* the gas-phase dissociative ionization e⁻ + SiH3(NMe2) → SiH2(NMe2) + H⁺ + 2 e⁻: PBE0-D3(BJ)//ωB97X-D3(BJ) (remark: not checked against measurements) reaction threshold energy from thermochemistry at 0 K 17.19 eV